Calculated properties

| compound | case | functional | remark | shortest Co–Si bond [angstrom] | longest Co–Si bond length [angstrom] | Co–S(ads) bond length [angstrom] |
|---|---|---|---|---|---|---|
| clean CoSi2(111) with the surface stacking sequence Si/Co/Si | surface Co atom (bonded to 7 Si, and to S of the adsorbate; 0.5 Å below the adsorbate-free surface's top heavy atom) beside reacted H2S (split into SH (on Co and Si) and H (on Co)), coverage 0.91 per nm² | r²SCAN+rVV10 | other products may be lower | 2.29 | 2.40 | 2.31 |